With HSE, we obtain for V_O near the SiO2/GaN interface on the polar faces of GaN (1.4 Å into the amorphous SiO2 from interface 2, the N face, (000-1), of GaN against SiO2, at a site bonded to 2 Si) (remark: one site in one model; shallow levels aren't counted; includes a wider rearrangement of the stack) an energetically favoured charge state with EF at the top of the GaN valence band of 2 e and a stable charge state at the CBM of GaN of 0.00 e.

Calculations on N-vacancy defect near the interface between Al2O3 and GaN(0001) (1.5 Å into the GaN from interface 1, the Ga face, (0001), of GaN against Al2O3) with HSE (remark: one site in one model; shallow levels aren't counted; the defect moves or rebonds away from this site; includes a wider rearrangement of the stack) yield an energetically favoured charge state with EF at the top of the GaN valence band of 3 e and a stable charge state at the CBM of GaN of 1 e.

With HSE, we obtain for V_N near the Si3N4/GaN interface on the polar faces of GaN (5.3 Å into the amorphous Si3N4 from interface 2, the N face, (000-1), of GaN against Si3N4, at a site bonded to 3 Si) (remark: one site in one model; shallow levels aren't counted; includes a wider rearrangement of the stack; the defect moves or rebonds away from this site) an energetically favoured charge state with EF at the top of the GaN valence band of 3 e and a stable charge state at the CBM of GaN of -1 e.